First-principles data

| compound | symmetry | case | functional | remark | substitution energy [eV] |
|---|---|---|---|---|---|
| pyrite-type PdSe<sub>2</sub> | - | Be substitutional on Pd, 1 in 16 | PET-OMAD-S (machine-learned potential) | - | 0.27 |
| GaCu<sub>3</sub>Mg<sub>2</sub> | P6<sub>3</sub>/mmc | Sn substitutional on Ga, 1 in 6 | hybrid DFT (HSE06) | doubtful: it includes the strain energy of another functional's geometry | 0.34 |
| α-Sn | Fd-3m | substitutional Ni dopant, 1 in 32 | hybrid DFT (HSE06) | doubtful | 1.84 |
| Bi<sub>8</sub>Te<sub>3</sub> | C2/m | In substitutional on Bi (site 4 of 4), 1 in 24 | r2SCAN+rVV10 | doubtful | 0.58 |
| Y2IrNi | Fm-3m | Ca substituting for Y, 1 in 16 | r2SCAN+rVV10+SOC | doubtful: it includes the strain energy of another functional's geometry | 0.91 |
| GaIn<sub>6</sub>P<sub>7</sub> | P1 | Se substitutional on P (site 2 of 4), 1 in 14 | DFT (r2SCAN) | doubtful | 0.36 |
| ZnCd<sub>2</sub>MgTe<sub>4</sub> | R3m | P substitutional on Te (next to 1 Cd and 3 Zn), 1 in 16 | vdW-DF2 | - | 1.34 |
| cubic ZrBaO<sub>3</sub> | Pm-3m | La substitutional on Zr, 1 in 8 | PET-OMat-S (machine-learned potential) | - | 3.39 |
| L12 Rh<sub>3</sub>Ta | - | Nb substitutional on Rh, 1 in 24 | optB88-vdW | doubtful: it includes the strain energy of another functional's geometry | 0.90 |
| Al<sub>2</sub>NiPtCo<sub>4</sub> | C2/m | Ge substitutional on Al, 1 in 8 | DFT (PBEsol) | - | 0.64 |
| KInBr3 | P-3 | Si substituting for In (site 2 of 2), 1 in 8 | hybrid DFT (HSE06) | - | 2.25 |
| Mn13Si3 | Pm-3m | V substituting for Mn (site 2 of 4), 1 in 26 | DFT (r2SCAN) | doubtful | -0.55 |
| Zr<sub>2</sub>Hf<sub>2</sub>N<sub>3</sub> | Cm | C substitutional on N (site 3 of 6), 1 in 18 | DFT (PBEsol) | - | 1.85 |
| ullmannite-type IrSbSe | P2<sub>1</sub>3 | Fe substitutional on Ir, 1 in 8 | hybrid DFT (HSE06) | - | 1.86 |
| K2NiF4-type Ca<sub>2</sub>SiO<sub>4</sub> | - | Se substitutional on O (next to 2 Si), 1 in 20 | DFT (r2SCAN) | - | 8.02 |
| PbO2 | Pnnm | F substituting for O, 1 in 16 | SevenNet-0 (machine-learned potential) | - | -2.04 |
| InYO<sub>3</sub> | Pnma | Hg substitutional on In, 1 in 8 | SevenNet-0+D3(BJ) (machine-learned potential) | - | 4.09 |
| Ag<sub>2</sub>BaSb<sub>2</sub> | Cmme | Sr substitutional on Ba, 1 in 6 | rMS-RPBEl | doubtful: it includes the strain energy of another functional's geometry | 0.36 |
| BiNiAu | F-43m | Ag substitutional on Ni, 1 in 8 | hybrid DFT (HSE06) | doubtful: it includes the strain energy of another functional's geometry | 0.37 |
| C15 Cr<sub>2</sub>Ti | - | As substitutional on Cr, 1 in 16 | DFT (r2SCAN) | - | -1.55 |
| Au<sub>4</sub>Ta | C2/m | vanadium substitutional on Ta, 1 in 6 | DFT (r2SCAN) | doubtful: it includes the strain energy of another functional's geometry | -0.90 |
| cubic perovskite MnCsCl<sub>3</sub> | - | Sr substitutional on Mn, 1 in 8 | r2SCAN+rVV10 | - | -3.00 |
| A15 Nb3Al | Pm-3n | Be substituting for Al, 1 in 8 | r2SCAN+SOC | - | 1.32 |
| MgHfRhGa | F-43m | Zn substituting for Ga, 1 in 8 | BEEF-vdW | - | 0.25 |
| InZn<sub>2</sub>AgTe<sub>4</sub> | I-42m | Cd substitutional on In, 1 in 4 | r2SCAN+rVV10 | doubtful: it includes the strain energy of another functional's geometry | 0.55 |
| ZnPt<sub>2</sub>Sc<sub>4</sub> | R-3m | Zr substitutional on Sc (11-fold site), 1 in 16 | DFT (PBEsol) | - | 0.58 |
| RhMnP | P-62m | As substitutional on P (next to 3 Mn and 6 Rh), 1 in 9 | PET-OMat-S (machine-learned potential) | - | 0.98 |
| Rb4Cl3Br | I4/mmm | K substituting for Rb (next to 2 Br and 4 Cl), 1 in 16 | DFT (PBEsol) | - | 0.02 |
| Zr8Al4CN3 | P-3m1 | F substituting for N (site 2 of 2), 1 in 9 | DFT (r2SCAN) | - | 1.00 |
| Cu<sub>2</sub>NiPt | I4/mmm | Co substitutional on Ni, 1 in 8 | hybrid DFT (HSE06) | doubtful: the cells may be in different spin or electronic states, so their differences needn't come from the stated change | -4.53 |
| CuAl2-type Cr<sub>2</sub>B | - | Ga substitutional on B, 1 in 8 | DFT (PBEsol) | - | 3.41 |
| Sn<sub>3</sub>RuY | I4mm | Sc substitutional on Y, 1 in 5 | DFT (r2SCAN) | - | 1.18 |